First-principles data

crystal; case; theory; remark; result
bare Ru(0001); "reaction [C4H9S]* + TiCl4 → Cl* + [C4H9S]TiCl3 at a full inhibitor layer of butanethiol (bound by BuSH → C4H9S* + ½ H2; 5.7 per nm²), less one molecule per cell,, 1.57 nm² cell"; rev-vdW-DF2//r²SCAN+rVV10; "not checked against measurements; the separated products may be too high"; reaction energy (from the separated reactants to the separated products) 1.23 eV
amorphous SiO2 film surface with an areal OH density of 4.1/nm²; "reaction O-[C5H13O2Si]* + Mo(NtBu)2(NMe2)2 → O-Mo(NtBu)2(NMe2)* + [C5H13O2Si]NMe2 (Mo(NtBu)2(NMe2)2 = bis(tert-butylimido)bis(dimethylamido)molybdenum) at a full inhibitor layer of trimethoxy(propyl)silane (bound by Si(nPr)(OMe)3 + H* → SiC5H13O2* + CH4O; 2.8 per nm²), less one molecule per cell,, cell footprint 1.45 nm²"; r²SCAN+rVV10; "not checked against measurements; one patch of a glass that a learned potential made; the slab has a lower form"; reaction energy (from the separated reactants to the adsorbed products) 0.84 eV
reaction chd* → cyclo[CH2CHCHCHCHCH]* + H* on N/Ti-terminated TiN(100); chd: 1,3-cyclohexadiene; RPBE//rev-vdW-DF2; not checked against measurements; reaction energy (each species adsorbed separately) 0.31 eV
the reaction cyclo[CCH2CH2CHCCH2CH2CH]* + O* → cyclo[CCH2CH2CHCCHCH2CH]* + OH* on Ir(111); -; optB88-vdW//rev-vdW-DF2; not checked against measurements; reaction energy (each species adsorbed separately) -0.08 eV
the reaction CH2NCH2* → CH2N* + CH2* on Si-terminated NiSi2(111); -; r²SCAN+rVV10//rev-vdW-DF2; not checked against measurements; reaction energy (each species adsorbed separately) 0.47 eV
the reaction MoCp(CO)2(NO)* + O* → MoCp(CO)(NO)* + CO2* on Mo(110); -; r²SCAN+rVV10//rev-vdW-DF2; this method puts whole depositions too far uphill; reaction energy (each species adsorbed separately) 1.43 eV
reaction Al(hfac)(CH3)2* → Al(hfac)(CH3)* + CH3* on Cu(111); hfac: hexafluoroacetylacetonate; rev-vdW-DF2; this method puts whole depositions too far uphill; reaction energy (each species adsorbed separately) -0.15 eV
*SiBr2Cl2 → *SiBrCl2 + *Br on t-MoSi2(112) (tetragonal phase, Si-terminated); -; r²SCAN+rVV10//rev-vdW-DF2; not checked against measurements; reaction energy (each species adsorbed separately) -1.65 eV
a-SiN:H with 20 at.% H (Si44N62H26 model); reaction Si-H + H2S → Si-SH + H2 of one molecule with one Si-H bond, one 1.48 Å bond chosen for a low-energy saddle point, first coordination shell 1 H + 3 N around the attacked Si and 1 Si around the leaving H; r²SCAN+rVV10; "this method missed its lab check on reaction energies; the glass is a bond-switching model; other bonds change too"; reaction energy (from the free gas and the empty glass, with the by-product removed to the gas, negative if favourable) -0.55 eV
the reaction Ti(N(CH3)2)2(C2H5)Cl* + H* → Ti(N(CH3)2)2Cl* + C2H6* on Al-terminated γ-TiAl(110); -; optB88-vdW//rev-vdW-DF2; this method puts whole depositions too far uphill; reaction energy (each species adsorbed separately) -0.25 eV
SiH2N(CH3)2(a) → N(CH3)2(a) + SiH2(a) on the tungsten (110) surface; -; RPBE//rev-vdW-DF2; not checked against measurements; reaction energy (each species adsorbed separately) -0.26 eV
CH2NH2* → CH2* + NH2* on Si-terminated CoSi2(111); -; RPBE//rev-vdW-DF2; not checked against measurements; reaction energy (each species adsorbed separately) -0.81 eV
surface step AlI3* + NiCl2* → AlClI3* + NiCl* on the Al/Ni-terminated (110) face of NiAl; -; optB88-vdW//rev-vdW-DF2; "this method puts whole depositions too far uphill; an adsorbate has partly split"; reaction energy (each species adsorbed separately) -0.22 eV
HCOO(ads) → CO2(ads) + H(ads) on the Rh(111) surface; -; optB88-vdW//rev-vdW-DF2; not checked against measurements; reaction energy (each species adsorbed separately) 0.20 eV
hydroxylated α-Al2O3(0001) surface (15.3 bridging OH nm⁻²); "reaction O-SiMe3* + TiCl4 → O-TiCl3* + SiMe3Cl (inhibitor's displacement; following O-H* + SiMe3(NMe2) → O-SiMe3* + HNMe2; the grafted Si is bonded to one O of the surface), cell cross-section 1.37 nm² parallel to the surface"; HSE06-D3(BJ)//r²SCAN+rVV10; "not checked against measurements; other bonds change too"; "reaction energy (from the separated reactants to the separated products) 0.32 eV; reaction energy (from the separated reactants to the adsorbed products, before desorption) -0.46 eV; desorption energy of the gaseous product 0.78 eV"
wurtzite CoO(0001) with 5.7 bridging OH per nm² (a model of native cobalt oxide); "reaction [C6H6N]* + HfCl4 → Cl* + [C6H6N]HfCl3* at a full inhibitor layer of aniline (bound by aniline + OH* → C6H6N* + H2O; 3.6 per nm²), less one molecule per cell,, cell footprint 1.40 nm²"; rev-vdW-DF2//r²SCAN+rVV10; "not checked against measurements; this method nearly closes the oxide's gap"; "reaction energy (from the separated reactants to the adsorbed products) -1.71 eV; reaction energy (from the separated reactants to the separated products) -0.09 eV"